DFT results

compound & system & functional & remark & ZPE of the transition state minus that of the free gas and the empty glass [eV] \\
\hline
densified amorphous SiO2 network & reaction Si-O + HCl → Si-Cl + H-O of one molecule with one Si-O bond, attack at the Si of one SiO4 unit, 1.62 Å bond taken as typical, leaving O shared by 2 Si with a bridging angle of 137° & r2SCAN+rVV10 & the glass is a bond-switching model; the highest of 2 saddles; rough, as the saddle's unstable mode wasn't resolved & 0.14 \\